DFT results

* supported Co4 cluster on CH3-modified SiO2(101) (α-cristobalite phase, Si-CH3 density 4.9 nm⁻²), most stable cluster geometry obtained, surface reaction not included: HSE06+D3(BJ)//r2SCAN+rVV10 (remark: the same calculation in r2SCAN+rVV10 missed its lab check; rests on an intact structure that is metastable against reacting with the surface; the program warned about an electronic state) per-atom dissociation energy of the supported cluster into isolated adatoms 1.03 eV